GaIn3Se4 in R3m, under biaxial strain of -1.5% in the (0001) plane by r2SCAN+D3(BJ) (remark: without LO-TO splitting) => top zone-centre optical mode 269 cm-1
Rb2HOBr in P21/m, +1% axial strain in the [001] direction by r²SCAN (remark: without LO-TO splitting) => top zone-centre optical mode 3766 cm-1
SnLa2BaO6 in R3, +3% strain along the [0001] axis, no transverse cell relaxation by r²SCAN (remark: without LO-TO splitting) => top zone-centre optical mode 554 cm-1
AlGa2BSb4 in P3m1, under biaxial strain of -2% in the (0001) plane by MACE-MPA-0 (machine-learned potential) (remark: without LO-TO splitting) => top zone-centre optical mode 451 cm-1